First-principles data

According to RPBE, Au1 Pd1 Pt4(001) in C2/m (remark: on (001), next to Au) has an energy of CH4's fragments side by side in RPBE of 1.36 eV. At the RPBE level, Lu1 Pt1 Sn1(111) in F-43m (remark: on the Lu side of (111), nearest to Lu and Pt) shows an energy of CH4's fragments side by side in RPBE of 0.03 eV.